{"formula": "In6GaSn2", "sg": "C2/m", "case": "(100) surface, 18.6 Å film", "xc": "optB88-vdW", "remark": "doubtful", "density of states N(E) averaged over approximately E_F ± 0.2 eV [states/eV per atom]": 0.469}
{"formula": "orthorhombic EuI2 (001) surface", "sg": "Pnma", "case": "8.2 Å film", "xc": "HISS", "conduction band minimum below the vacuum level [eV]": 2.94}
{"formula": "ReCr2O6", "sg": "P42/mnm", "case": "(100) surface, 4.5 Å film", "xc": "PBEsol+U", "magnetization M [Bohr magnetons per atom]": 0.78}
{"formula": "trigonal KAgRuF6", "sg": "P312", "case": "neutral K self-interstitial (K_i), 27-atom cell", "xc": "GGA-PBEsol", "cell spin magnetic moment [μB]": 5, "largest local magnetic moment (spin contribution) [μB]": 1.069}
{"formula": "Mg2Zn5O7", "sg": "Immm", "xc": "SevenNet-l3i5 (machine-learned potential)", "E_f [eV per atom]": -1.70}
{"formula": "trigonal InAl5As3Sb3", "sg": "P3m1", "case": "S replacing Sb (S_Sb) (site 3 of 3), 1 in 9", "xc": "r²SCAN", "computed energy of the lowest unoccupied state relative to the highest occupied state [eV]": 0.000}
{"formula": "monoclinic CsMgInAs2 (010) surface", "sg": "C2/m", "case": "8.8 Å film", "xc": "vdW-DF-cx", "ionization potential [eV]": 3.74}
{"formula": "CaAg3Ga2", "sg": "P6/mmm", "case": "neutral Ga-on-Ag antisite, 36-atom cell", "xc": "r²SCAN", "average displacement of first-nearest-neighbor atoms away from the defect site [Å]": -0.015, "maximum host-atom displacement [Å]": 0.075}
{"formula": "triclinic Sn2GeSi2", "sg": "P-1", "case": "Bi replacing Sn (Bi_Sn) (next to 1 Ge, 2 Si and 1 Sn), 1 in 12", "xc": "HSE12s", "density of states N(E) averaged over approximately E_F ± 0.4 eV [states/eV per atom]": 0.155}
{"formula": "tetragonal Sc3TiIr4 (110) surface", "sg": "P4/mmm", "case": "6.6 Å film", "xc": "HISS", "remark": "doubtful: it includes the strain energy of another functional's geometry", "surface formation energy [J m-2]": 2.31}
{"formula": "Cr2GaC MAX phase", "case": "Mn replacing Cr (Mn_Cr), 1 in 16", "xc": "GGA-PBEsol", "lattice parameter a [Å]": 2.835, "c-axis length [Å]": 12.37, "⟨d⟩ from the doped site to its 3 NNs [Å]": 1.937, "relative change in mean atomic volume [%]": 0.145}
{"formula": "tetragonal Y4Au3Zn (110) surface", "sg": "P4/mmm", "case": "12.6 Å film", "xc": "r²SCAN", "computed E_gap [eV]": 0.00}
{"formula": "SrRuGe3", "sg": "I4mm", "case": "(100) surface, 8.9 Å film", "xc": "r²SCAN+SOC", "density of states N(E) averaged over approximately E_F ± 0.2 eV [states/eV per atom]": 0.628}
{"formula": "YScAuAg", "sg": "P4mm", "case": "(110) surface, 7.3 Å film", "xc": "TM", "remark": "doubtful: it includes the strain energy of another functional's geometry", "surface formation energy [J m-2]": 1.33}
{"formula": "CuBS2", "sg": "I-42d", "case": "In substituting for Cu, 1 in 10", "xc": "GAM", "remark": "doubtful: it includes the strain energy of another functional's geometry", "energy of substitution [eV]": 3.05}
{"formula": "hexagonal Mn3Ru3ZnP4", "sg": "P-6m2", "case": "As replacing P (As_P) (9-fold site), 1 in 12", "xc": "r²SCAN+rVV10", "energy of substitution [eV]": 1.02}
{"formula": "monoclinic Co4CuAgSn8", "sg": "C2/m", "xc": "vdW-DF2", "density of states N(E) averaged over approximately E_F ± 0.4 eV [states/eV per atom]": 0.616}
{"formula": "VB3", "sg": "C2/m", "case": "neutral V vacancy, 24-atom cell", "xc": "rMS-RPBEl", "density of states N(E) averaged over approximately E_F ± 0.4 eV [states/eV per atom]": 0.227}
{"formula": "trigonal Sn2TeS6", "sg": "P-31m", "case": "two-dimensional structure, 2 layers", "xc": "r²SCAN+D3(BJ)", "energy of cleavage [J m-2]": 0.29}
{"formula": "trigonal CsNaCd2Sb2", "sg": "P-3m1", "xc": "MN15-L", "density of states N(E) averaged over approximately E_F ± 0.4 eV [states/eV per atom]": 0.133}
{"formula": "Cd2AlBiO6", "sg": "R3", "case": "neutral Bi vacancy, 40-atom cell", "xc": "HLE16", "cell spin magnetic moment [μB]": 5, "largest local magnetic moment (spin contribution) [μB]": 0.715}
{"formula": "monoclinic Y2Pd2Cu3 (110) surface", "sg": "C2/m", "case": "7.7 Å film", "xc": "rev-vdW-DF2", "remark": "doubtful: it includes the strain energy of another functional's geometry", "surface formation energy [J m-2]": 1.61}
{"formula": "monoclinic Au3In2Bi2 (110) surface", "sg": "C2/m", "case": "8.1 Å film", "xc": "mBEEF", "remark": "doubtful: it includes the strain energy of another functional's geometry", "surface formation energy [J m-2]": 0.41}
{"formula": "tetragonal CaMg8", "sg": "I4/mmm", "case": "Zn replacing Mg (Zn_Mg) (next to 1 Ca and 11 Mg), 1 in 24", "xc": "GGA-PBEsol", "density of states N(E) averaged over approximately E_F ± 0.4 eV [states/eV per atom]": 0.478}
{"formula": "MgSn2HgTe4", "sg": "P2/m", "case": "neutral Li interstitial, 32-atom cell, from the pure elements", "xc": "HSE", "remark": "doubtful: it includes the strain energy of another functional's geometry", "defect formation enthalpy ΔH_f [eV]": -0.95}
{"formula": "orthorhombic SnTe", "sg": "Pnma", "case": "two-dimensional structure, 1 layer", "xc": "LDA", "conduction band minimum below the vacuum level [eV]": 3.66, "expt.": "SnTe (Fm-3m): electron affinity 4.2 eV (8e+20 carriers per cm³, from Al-Al2O3-SnTe junction, tunnelling)"}
{"formula": "cubic Rh3Bi2S2", "sg": "I213", "case": "Br replacing S (Br_S), 1 in 8", "xc": "r²SCAN", "energy of substitution [eV]": 0.70}
{"formula": "Ge-III", "case": "substitutional Mg (Mg_Ge) (site 1 of 2), 1 in 48", "xc": "vdW-DF", "remark": "doubtful: it includes the strain energy of another functional's geometry", "energy of substitution [eV]": 0.75}
{"formula": "tetragonal Ta2NbSi2", "sg": "P4/mbm", "xc": "rSCAN", "remark": "doubtful: it includes the strain energy of another functional's geometry", "enthalpy of mixing ΔH_mix from the P4/mbm end members Nb3Si2 and Ta3Si2 [meV per atom]": 20.29}
{"formula": "monoclinic LiSb3O8", "sg": "P21/c", "xc": "GGA-PBEsol", "computed largest gap near E_F [eV]": 1.197, "computed energy of the lowest unoccupied state relative to the highest occupied state [eV]": 1.197}
{"formula": "monoclinic Ta6Nb5 (100) surface", "sg": "C2/m", "case": "5.9 Å film", "xc": "GGA-PBEsol", "density of states N(E) averaged over approximately E_F ± 0.2 eV [states/eV per atom]": 1.320}
{"formula": "orthorhombic TlFeBr3 (001) surface", "sg": "Pnma", "case": "7.5 Å film", "xc": "optPBE-vdW", "largest local magnetic moment (spin contribution) [μB]": 3.448}